First-principles data

Q: What does rev-vdW-DF2 give for MnGeTe₃ in R3̄ (AFM, alternating (101̄0) planes)?
A: The net magnetic moment is 0.00 μB/atom.

Task: estimate the r²SCAN result for Ti4Pd3Au in Pm.
Answer: net magnetic moment 0.32 μB/atom

Task: estimate the r²SCAN result for Bi₃SbS₃ in P2₁/m ((100) biaxial strain, ε = +1%).
Answer: volume 31.9 Å³/atom

Q: What does HSE give for Ti₂TaSn in P4₂/mmc (remark: doubtful: it includes the strain energy of another functional's geometry)?
A: The formation energy is -0.19 eV/atom.

Task: estimate the r2SCAN+D3(BJ) result for ordered Sn₀.₅Si₀.₅P in I4̄2d.
Answer: density of states within about 0.2 eV of the Fermi level 0.115 states/eV per atom

Task: estimate the rev-vdW-DF2 result for Zr2Se5S in Pm.
Answer: volume 23.3 Å³/atom

Q: What does LAK give for Ti3Ru4 in I4/mmm (remark: doubtful: it includes the strain energy of another functional's geometry)?
A: The formation energy is -0.32 eV/atom.

Task: estimate the GGA-PBEsol result for YTlSe₂ in R3̄m.
Answer: bulk modulus 45 GPa

Q: What does GW (G0W0 from HSE06) give for YAuOS in Cmme?
A: The theoretical smallest direct gap is 0.836 eV.

Q: What does HSE give for Au2InSn in R-3m?
A: The density of states within about 0.2 eV of the Fermi level is 0.340 states/eV per atom and the mean Fermi velocity is 14.01 10⁵ m/s.

Task: estimate the WC result for B19 TiPd in Pmma.
Answer: density of states within about 0.4 eV of the Fermi level 1.200 states/eV per atom

Q: What does GGA-PBEsol give for Fe₉CoPt₂ in C2/m?
A: The density of states within about 0.4 eV of the Fermi level is 0.849 states/eV per atom, the spin polarisation near the Fermi level is -46.55 % and the largest spin moment on one atom is 2.698 μB.

Task: estimate the PET-MAD-S 1.6 (machine-learned potential) result for SrPbCu₂As₂ in P3̄m1.
Answer: formation energy -0.49 eV/atom

Q: What does r²SCAN give for Y₃PdAg₂ in P4/mmm?
A: The volume is 23.0 Å³/atom.

Q: What does r2SCAN+rVV10 give for SbGaSeTe2 in R3m (at 1 GPa)?
A: The volume is 27.5 Å³/atom.

Task: estimate the GGA-PBEsol result for MnNi₃S₄ in P4̄3m.
Answer: density 4.589 g/cm³, mean distance to the nearest neighbour 2.153 Å, lattice constant a 5.066 Å and mean distance from the Mn site to its 10 nearest neighbours 2.376 Å